1. SnTi₄C₃ in R3̄m: r²SCAN heat of formation -0.89 eV atom⁻¹
2. WI6 in R-3: r²SCAN+rVV10 heat of formation -0.10 eV atom⁻¹
3. MgPd2Zn in I4/mmm: r²SCAN heat of formation -0.67 eV atom⁻¹
4. Ga₂MgTe₄ in I4̄: r²SCAN+rVV10 heat of formation -0.57 eV atom⁻¹